Formula & Symmetry & Case & Theory & Remark & Result \\
\hline
Pb$_2$STe & Pmm2 & (100) biaxial strain, ε = -3% & GGA-PBEsol & - & volume per atom 29.5 Å³/atom \\
LuAu$_3$Al$_7$ & R$\bar{3}$c & uniaxially strained by -1% along [11$\bar{2}$0] & PET-OMat-S (machine-learned potential) & - & E$_{strain}$ 0.785 meV/atom; stress along the uniaxial loading direction (positive for tension) -1.391 GPa \\
PbGa$_2$Te$_4$ & - & sheet & GGA-PBEsol & - & DOS within ~0.2 eV of E$_F$ 0.245 states/eV per atom \\
Li$_2$W$_2$O$_7$ (lithium ditungstate) & P$\bar{1}$ & (001) biaxial strain, ε = -1% & GLLB-SC & doubtful & electron band mass 3.90 m0 \\